Computed values

Calculations on a (100)-oriented surface of HfRuSi (space group Pnma) (film thickness 12.7 Å) with r²SCAN+D3(BJ)-ATM yield a vacuum work function of 4.75 eV.

Calculations on HfPdIn (space group P-62m) with r²SCAN yield a formation energy per atom of -0.60 eV per atom.

With vdW-DF2, we obtain for Re replacing Nb (Re_Nb) in LaNbO₄ (space group I4₁/a) (1-in-8 replacement) a total spin magnetic moment of the cell of 2 μ_B and a largest atomic spin magnetic moment of 1.239 μ_B.

With PBEsol+DMFT, we obtain for La₃Co₂Si₂N₃ (space group I4/mmm) a maximum long-time d-shell magnetic moment in the paramagnetic phase of 0.064 μ_B, a largest instantaneous d-shell magnetic moment of 1.277 μ_B and a quasiparticle mass renormalization of 1.137.